cubic NiBaAs (space group P2₁3) by PBE → computed gap between occupied and unoccupied bands at the sampled k-points (may overestimate the band gap, reported as 0 below 0.1 eV) 0.00 eV